LDA gives an atomically thin sheet of chromium phosphorus tetrasulfide (C2/m, #12) (2 layers) an ionization potential (IP) of 5.62 eV.

r2SCAN gives a Cd2MgSe3(10-10) slab (P-3m1, #164) (3.4 Å film) an ionization potential (IP) of 5.46 eV.